Computed values

Crystal  System  Functional  Remark  Result
a free-standing (101) film of 8 cation layers cut from polar orthorhombic (Pca21) Hf0.5Zr0.5O2  polar axis c, Hf and Zr in alternate planes, with 3 × (O replaced by 2 F) on each face per 37 Å² cell  PBEsol on r2SCAN+rVV10 geometries  not checked against measurements; includes the effect of the field from its faces' net charge; it may have no barrier to the lower form; only metastable  slab excess energy over the bulk crystal and isolated HF and H2O at 0 K, divided by the combined area of both faces -0.784 J m-2; energy measured from bulk monoclinic (P21/c) and reservoirs of free HF and H2O at 0 K -169.8 meV per cation
free-standing ZrO2 slab (parent phase: polar orthorhombic Pca21, orientation: (111), cation layers: 5)  top and bottom surfaces each with 1 adsorbed HCl per 46 Å² cell, polar direction c  LDA on r2SCAN+rVV10 geometries  not checked against measurements; includes the effect of the field from its faces' net charge; it may have no barrier to the lower form; only metastable  slab energy in excess of the bulk crystal and free HCl at 0 K, divided by the total area of both surfaces 0.785 J m-2; adsorption energy per HCl relative to the bare film (negative if favorable) -2.140 eV
free-standing HfO2 slab (parent phase: polar orthorhombic Pca21, orientation: (010), cation layers: 2)  polar c axis, optimized in-plane lattice constants, as-cut surface areas used, unpassivated  r2SCAN+rVV10  not checked against measurements; the film left that phase as it relaxed, and what it became depends on the search  surface excess energy per unit area relative to the parent crystal, averaged over both sides 1.082 J m-2; E_rel (reference: bulk monoclinic P21/c) 933.7 meV per cation